First-principles data

orthorhombic (Pca2_1) Hf0.5Zr0.5O2(001) ferroelectric capacitor with Ti-terminated TiN(111) electrodes at zero bias, 8 cation planes thick, ordered alloy, rock-salt TiN strained to fit the film, single domain, polarization counted from cubic fluorite, with Ga in place of all the outermost cations and 1/2 O removed for each outermost cation at its top interface, polarized away from the top interface, planes counted from the interface that the polarization points away from
functional: r²SCAN+rVV10
remark: not checked against measurements; an interface reacted; the film became distorted at an interface
out-of-plane polar cation–anion displacement in cation layer 2: 0.28 Å
out-of-plane polar cation–anion displacement in cation layer 3: 0.18 Å
out-of-plane polar cation–anion displacement in cation layer 4: 0.20 Å
out-of-plane polar cation–anion displacement in cation layer 5: 0.20 Å
out-of-plane polar cation–anion displacement in cation layer 6: 0.21 Å
out-of-plane polar cation–anion displacement in cation layer 7: 0.13 Å

Mo/o-ZrO2/Mo stack in short circuit ((001)-oriented Pca2_1 film, (110)-oriented metal), 8 cation planes thick, bcc Mo strained to fit the film, abrupt single-domain model, polarization counted from cubic fluorite, polarized from bottom to top, with one O moved from the film's outermost layer into the electrode at the top interface, one per 80 Å², neutral cell, planes counted from the interface that the polarization points away from
functional: r²SCAN+rVV10
remark: not checked against measurements
out-of-plane polar cation–anion displacement in cation layer 2: 0.28 Å
out-of-plane polar cation–anion displacement in cation layer 3: 0.29 Å
out-of-plane polar cation–anion displacement in cation layer 4: 0.29 Å
out-of-plane polar cation–anion displacement in cation layer 5: 0.30 Å
out-of-plane polar cation–anion displacement in cation layer 6: 0.30 Å
out-of-plane polar cation–anion displacement in cation layer 7: 0.30 Å

a shorted capacitor of polar (Pca21) Hf0.5Zr0.5O2 (001) between W(110) electrodes, 8 cation planes thick, ordered alloy, bcc W strained to fit the film, abrupt single-domain model, polarization counted from cubic fluorite, with V in place of all the outermost cations and 1/2 O added for each outermost cation at its top interface, polarized toward the top interface, planes counted from the interface that the polarization points away from
functional: r²SCAN+rVV10
remark: not checked against measurements
out-of-plane polar cation–anion displacement in cation layer 2: 0.31 Å
out-of-plane polar cation–anion displacement in cation layer 3: 0.32 Å
out-of-plane polar cation–anion displacement in cation layer 4: 0.32 Å
out-of-plane polar cation–anion displacement in cation layer 5: 0.33 Å
out-of-plane polar cation–anion displacement in cation layer 6: 0.34 Å
out-of-plane polar cation–anion displacement in cation layer 7: 0.35 Å